DFT results

Crystal  Symmetry  System  Method  Result
triclinic Be2SnGePAs3  P1  at 1 GPa  GLLB-SC  orientationally averaged effective hole mass (harmonic average) 0.207 m_0
tetragonal Mg2GdCu  I4/mmm  -  DFT (PBEsol)  compression modulus 52 GPa
1T-NbSe2  -  -  rVV10  ΔHf -0.78 eV per atom
monoclinic Bi2AlS4I  C2/m  +2% biaxial strain in the (001) plane  DFT (r2SCAN)  lowest photon energy hν with α ≥ 10 μm⁻¹ 2.594 eV; reflectivity at 589 nm 31.11 %; refractive index n (λ = 589 nm) 3.521; absorption index k at 589 nm 0.070; refractive index n (λ = 193 nm) 1.396; absorption index k at 193 nm 1.326
Zn3SSeTe  Imm2  -1.5% uniaxial strain along [010]  DFT (r2SCAN)  cell length a 4.061 Å; lattice parameter b 4.002 Å; lattice constant c 17.20 Å; density ρ 5.166 g/cm^3; mean nearest-neighbour (NN) spacing 2.440 Å; shortest Se nearest-neighbour distance 2.452 Å
orthorhombic Hf3SiO  Cmcm  +2.25% shear strain between [100] and [010]  SevenNet-0 (machine-learned potential)  strain energy 2.175 meV/atom; τ_shear 1.941 GPa
WMo3Se8  P-6m2  -3% biaxial strain in the (0001) plane, other dimensions held  HSE06+D3  electron effective mass m* 0.42 m_0
CaVCrB6  Imm2  +0.8% biaxial strain in the (001) plane  DFT (PBEsol)  calculated Eg 0.00 eV